| compound | system | method | remark | segregation energy at the most stable site, relative to the most stable site in bulk Ir (negative = bound) [eV] |
|---|---|---|---|---|
| P at the Σ9 (221)[1-10] symmetric tilt boundary in face-centred cubic Ir | 1.13 solute atoms per nm² | DFT-PBEsol | the same calculation in r2SCAN missed its lab check | -2.01 |